Calculated properties

SbNiO$_3$ (space group #146), neutral v$_{\mathrm{Sb}}$ defect (site 2 of 2), 40-atom cell
functional: DFT-r2SCAN
remark: doubtful
net μ$_{spin}$ per cell: 0.283 μB
highest spin magnetic moment among all atomic sites: 1.632 μB

ordered Al$_{0.75}$In$_{0.25}$Sb$_{0.5}$As$_{0.5}$ (space group #35)
functional: DFT-PBE
mean separation ⟨d⟩ between arsenic and its 4 closest neighbors: 2.573 Å

TaMn$_2$Al(110) surface (space group #225), 4.2 Å film
functional: DFT (LDA)
remark: doubtful: it includes the strain energy of another functional's geometry
surface energy σ: 2.8 J m-2

ordered Zr$_{0.5}$Ti$_{0.5}$GeO$_4$ (space group #71)
functional: DFT-r2SCAN
bulk modulus: 232 GPa

TiOCl (titanium(III) oxide chloride) (space group #59), sheet, 2 layers
functional: r2SCAN+D3(BJ)
cleaving energy: 0.3 J m-2

TaWS$_4$ (space group #8)
functional: PET-OMat-S (machine-learned potential)
remark: doubtful: it includes the strain energy of another functional's geometry
formation energy from the elements: -0.9 eV/atom

Sr$_{11}$In$_3$Al$_4$ (space group #225), neutral In$_{\mathrm{Sr}}$ defect (6-fold site), 36-atom cell, from the pure elements
functional: WC
remark: doubtful: it includes the strain energy of another functional's geometry
formation energy: 0.8 eV

C54 titanium disilicide(001) surface, 4.3 Å film
functional: DFT-PBE
electron work function: 3.9 eV
lab value: TiSi2 (Fddd): work function = 3.95 eV

dhcp Al (space group P63/mmc)
functional: PBE+D3
density of states N(E) averaged over approximately E$_F$ ± 0.2 eV: 0.399 states/eV per atom
mean Fermi velocity ⟨v$_F$⟩: 12.99 10⁵ m/s

MgSnN$_2$ (magnesium tin nitride) (space group #160), (11$\bar{2}$0) surface, 6.7 Å film
functional: DFT-r2SCAN
remark: doubtful: it includes the strain energy of another functional's geometry
surface energy σ: 1.5 J m-2

SnSiC2 (space group P3m1), neutral H interstitial, 32-atom cell
functional: DFT-PBEsol
theoretical largest eigenvalue gap in the neighborhood of the Fermi level: 1.005 eV
theoretical energy of the lowest unoccupied state relative to the highest occupied state: 0.000 eV

TiSiO$_4$ (titanium orthosilicate) (space group #3), Ga$_{\mathrm{Si}}$ defect (site 2 of 2), 1 in 6
functional: DFT-PBEsol
lattice parameter a: 5.837 Å
lattice parameter b: 5.354 Å
c lattice constant: 9.327 Å
mean dopant–neighbour distance over the 4 closest atoms: 1.823 Å
per-atom volume change ΔV/V$_0$: 1.626 %

ordered Sn$_{0.125}$Si$_{0.875}$ (space group #156), In$_{\mathrm{Si}}$ defect (site 1 of 7), 1 in 28
functional: vdW-DF-cx
density of states N(E) averaged over approximately E$_F$ ± 0.4 eV: 0.116 states/eV per atom

monoclinic lithium zirconium oxide (space group #15)
functional: AM05
V/N: 10 Å³/atom

AlRu, (110) film, about 8 Å thick, with Ga for the outermost Al
functional: PW91
electron work function: 4.7 eV

WTiO4 (space group I-4m2)
functional: DFT (LDA)
density of states N(E) averaged over approximately E$_F$ ± 0.2 eV: 0.290 states/eV per atom
G$_{VRH}$: 117.0 GPa
Hill Young's modulus E$_H$: 295.6 GPa
elastic constant C$_{11}$: 716.8 GPa
elastic constant C$_{12}$: 101.5 GPa
elastic constant C$_{13}$: 46.18 GPa

Ti$_2$N$_2$O(010) surface (space group #36), 6.0 Å film
functional: DFT-PBEsol
E$_{vac}$ − E$_{VBM}$: 4.8 eV

3C-SiC (space group F-43m), neutral Li interstitial, 32-atom cell
functional: DFT-PBE
remark: doubtful: the moment doesn't fit the electron count, so bands are partly filled on this k-mesh
net μ$_{spin}$ per cell: 0.777 μB
highest spin magnetic moment among all atomic sites: 0.011 μB

IrPd$_2$NiGe$_2$(010) surface (space group #11), 7.5 Å film
functional: DFT-PBE
electron work function: 4.8 eV

TiNiCu (space group #107)
functional: DFT-PBE
density of states N(E) averaged over approximately E$_F$ ± 0.4 eV: 0.471 states/eV per atom

PtNiGe$_2$(010) surface (space group #26), 12.1 Å film
functional: DFT-r2SCAN
electron work function: 4.8 eV

HfZr2Ti2N5 (space group Immm)
functional: WC
theoretical band gap: 0.0 eV

L21 Co$_2$NiGe
functional: PET-OMat-S (machine-learned potential)
formation energy from the elements: -0.1 eV/atom

chalcopyrite copper aluminium disulphide, Cd$_{\mathrm{Cu}}$ defect, 1 in 8
functional: DFT-PBE
substitutional energy: 1.7 eV

ordered Cd$_{0.6}$Zn$_{0.4}$S$_{0.6}$Se$_{0.4}$ (space group #160)
functional: DFT-PBEsol
lattice parameter a: 4.064 Å
c lattice constant: 49.91 Å
ρ: 5.040 g/cm^3
⟨d$_{NN}$⟩: 2.424 Å
smallest interatomic separation: 2.312 Å

stage-1 LiC$_6$(10$\bar{1}$0) surface, 3.7 Å film
functional: optB88-vdW
electron work function: 6.6 eV

CaSi$_2$ (calcium disilicide), (11-20) film, about 12 Å thick, with La for the outermost Ca
functional: DFT-PBEsol
density of states N(E) averaged over approximately E$_F$ ± 0.2 eV: 0.293 states/eV per atom

LaIrSi$_3$(100) surface (space group #107), 8.5 Å film
functional: DFT-PBEsol
electron work function: 4.1 eV

K$_2$PtC$_2$ (space group #164), Co$_{\mathrm{Pt}}$ defect, 1 in 6
functional: PET-OMat-S (machine-learned potential)
substitutional energy: 2.3 eV

RhCo (space group #166), Cu$_{\mathrm{Co}}$ defect, 1 in 16
functional: DFT-PBEsol
substitutional energy: 0.1 eV

GeSi3 (space group Pmn21)
functional: HSE06@PBE
theoretical minimum direct band gap: 1.205 eV

face-centered cubic gold(001) surface, 14.6 Å film
functional: DFT-PBE
density of states N(E) averaged over approximately E$_F$ ± 0.2 eV: 0.263 states/eV per atom